DFT results

compound & case & theory & remark & result \\
\hline
dissociative ionization of gas-phase SiFCl$_{2}$ by electron impact to give SiFCl⁺ + Cl + 2e⁻ & - & r2SCAN-D4//ωB97X-D3(BJ) & not checked against measurements & thermochemical threshold at 0 K 12.89 eV \\
Ru_i in amorphous TiO$_{2}$ & mean of per-cell minimum-energy sites & HSE06 on r2SCAN geometries & not checked against measurements; a learned potential made the glass & (4+/3+) defect level above the top of the valence band 2.09 eV; (3+/2+) defect level above the top of the valence band 2.72 eV \\